{"formula": "single Cu adatom at a B-type step on Cu(111) with Mg in every other edge site", "xc": "r²SCAN+rVV10", "remark": "the adatom is metastable, as it's lower once it enters or rearranges the surface; the added element's arrangement is assumed", "step-foot site energy referenced to the terrace [eV]": -0.606}
{"formula": "single Rh adatom at a B-type step on Rh(111) with Sn in every other edge site", "xc": "RPBE", "remark": "the adatom is metastable, as it's lower once it enters or rearranges the surface; the added element's arrangement is assumed", "step-foot site energy referenced to the terrace [eV]": -0.750}
{"formula": "a single Ag adatom at a B step (with a triangular microfacet) of Ag(111)", "xc": "PBEsol", "step-foot site energy referenced to the terrace [eV]": -0.548}
{"formula": "one adsorbed Mo atom at a step along the close-packed direction of Mo(110) with an alternating Mo–Cu edge", "xc": "r²SCAN+rVV10", "remark": "the adatom is metastable, as it's lower once it enters or rearranges the surface; the slab's magnetism may be an artefact; the added element's arrangement is assumed", "step-foot site energy referenced to the terrace [eV]": -0.687}
{"formula": "single Al adatom at an A-type step on Al(111) with Ge in every other edge site", "xc": "r²SCAN+rVV10", "remark": "the adatom is metastable, as it's lower once it enters or rearranges the surface; the added element's arrangement is assumed", "step-foot site energy referenced to the terrace [eV]": -0.610}